1. Ba10LaEu in #139: MACE-MPA-0 (machine-learned potential) V/N 57.7 Å^3/atom
2. Mg2ZnNi in #123: rMS-RPBEl (remark: doubtful) average vF 7.489 10⁵ m/s
3. Sc4GeSe2P in #10: MACE-MPA-0 (machine-learned potential) lowest Γ-point phonon frequency excluding acoustic modes (imaginary reported as negative) 97.62 1/cm
4. ordered Mg0.25Zn0.75Te in #215: PET-OMat-S+D3(BJ) (machine-learned potential) V/N 29.4 Å^3/atom
5. Co2Fe3 in C2/m: r2SCAN+SOC magnetic moment 2.39 μB per atom
6. ScAgTe2 in #113: MS0 V/N 26.6 Å^3/atom
7. ordered Nb0.5Ta0.5S1.5Se0.5 in #156: r2SCAN+rVV10 calculated energy gap 0.00 eV
8. CaGeBr4 in C2/m: rVV10 conduction-band effective mass 0.47 m_e
9. NaIF2 in P63/mmc: r²SCAN conduction-band effective mass 0.71 m_e
10. ordered MoSi0.75Ge0.25 in #12: optB86b-vdW density of states within about 0.2 eV of the Fermi energy 0.738 states/eV per atom
11. anatase-type tin dioxide in #141: r²SCAN Γ-point frequency of the computational cell's topmost phonon branch 756.0 1/cm
12. InGeSbI6 in #149: SevenNet-0 (machine-learned potential) bulk modulus B 10 GPa